DFT results

ωB97M-V//ωB97X-D3(BJ) predicts that the gas-phase dissociative ionization e⁻ + LaCl2(OSiMe3) → LaCl2⁺ + OSiMe3 + 2 e⁻ (remark: not checked against measurements) has a thermodynamic threshold energy at 0 K of 11.67 eV.
r2SCAN predicts that intergranular diffusion of Nb along the Σ5 (210)[001] symmetrical tilt boundary in fcc Rh (remark: this method missed its lab check) has an activation energy for diffusion along [001] (including any defect formation energy) of 2.17 eV, an activation energy for diffusion along [1-20] (including any defect formation energy) of 2.43 eV, an activation energy difference relative to bulk diffusion, along the easiest direction of -1.50 eV and a Q_gb,min − Q_bulk + E_seg of -1.61 eV.
HSE06 on r²SCAN+rVV10 geometries gives wurtzite GaN with Mg on 16.7% of the cation sites and Hf on 16.7% of the cation sites ((0001) film at -2% biaxial strain, one quasi-random Ga32Mg8Hf8N48 cell, uniform polarization reversal through the layered hexagonal structure) (remark: not checked against measurements) an activation barrier for ferroelectric switching of 464.3 meV per formula unit.
optB88-vdW//rev-vdW-DF2 gives the reaction Ir(CH2CHCHCH2)(Cp)* → Ir(CH2CHCHCH2)* + (Cp)* on Ir(111) precovered with 7.4 O per nm² (simulation cell of 1.61 nm² in the surface plane) (remark: the same calculation in rev-vdW-DF2 missed its lab check on clean surfaces' barriers; any barrier to entering the layer is left out; DFT didn't follow the whole path) an E_TS relative to the gas-phase reactant of -0.19 eV.